First-principles data

DFT-PBEsol run on tetragonal FePt₃Pd₁₂ (P4/mmm) finished: average volume per atom = 14.5 A^3/atom
PET-OMAD-S+D3(BJ) (machine-learned potential) run on monoclinic Ga₂Al₄P₅As (Cm) finished: E_f = -0.44 eV atom⁻¹
rVV10 run on C8H6CrS4 (P-1) finished: E_f = 0.19 eV atom⁻¹
WC run on cubic BaSbO₃ (Pm3̄m), at 2 GPa finished: electronic density of states near the Fermi level (within about 0.2 eV) = 0.145 states/eV per atom